First-principles data

An O atom (bonded to 3 In; 2.63 Å from the defect) at an O vacancy with one H 2.1 Å away (charge -1; as H on metal; the missing O was bonded to 3 In and 1 Zn; the metals nearest to the vacant site are Zn at 1.7 Å, In at 1.7 Å, In at 2.1 Å, In at 2.6 Å and Zn at 3.6 Å) in amorphous In-Ga-Zn oxide (In:Ga:Zn = 2:1:2) was studied in r²SCAN (remark: such values missed their lab check; a learned potential made the glass; it may ionize in a larger cell; metals trap two of the electrons, and in HSE06 such forms are almost never as stable as charge +1), where its quadrupole coupling C_Q of ¹⁷O equals 3.50 MHz and its field-gradient asymmetry η equals 0.42.